Computed values

## monoclinic Nb6C5
r2SCAN results
vibrational Helmholtz energy A_vib at 50 K: 71 meV atom⁻¹
vibrational Helmholtz energy A_vib at 100 K: 70 meV atom⁻¹
vibrational Helmholtz energy A_vib at 200 K: 63 meV atom⁻¹
vibrational Helmholtz energy A_vib at 298 K: 48 meV atom⁻¹
vibrational Helmholtz energy A_vib at 600 K: -31 meV atom⁻¹
vibrational Helmholtz energy A_vib at 1000 K: -191 meV atom⁻¹